First-principles data

Compound & Symmetry & Theory & Remark & Enthalpy of mixing ΔH$_{mix}$ from the I4/mmm end members Au$_3$Mg$_4$ and Au$_3$Cu$_4$ [meV atom⁻¹] \\
\hline
Au6MgCu7 & Amm2 & optB88-vdW & doubtful: it includes the strain energy of another functional's geometry & -4.498 \\